When Mn3Co4Ge2 in P-3m1 is calculated with PBEsol, the enthalpy of formation is -0.17 eV per atom.

When W2Ta2C3 in C2/m is calculated with r2SCAN-L (remark: doubtful: it includes the strain energy of another functional's geometry), the enthalpy of formation is -0.33 eV per atom.

When ZnCd3SeTe3 in R3m is calculated with r2SCAN, the enthalpy of formation is -0.56 eV per atom.

When LiNiP in P4/nmm is calculated with PET-OMat-S (machine-learned potential), the enthalpy of formation is -0.63 eV per atom.

We ran HSE06 on YRhPO in P4/nmm (remark: doubtful: it includes the strain energy of another functional's geometry) and found that its enthalpy of formation is -2.23 eV per atom.

When RbKScF5 in Pmmm is calculated with r2SCAN, the enthalpy of formation is -3.65 eV per atom.

When CsLaS2O8 in P-3m1 is calculated with r2SCAN, the enthalpy of formation is -2.25 eV per atom.

When Ca2ReNi2 in C2/m is calculated with PBEsol, the enthalpy of formation is 0.15 eV per atom.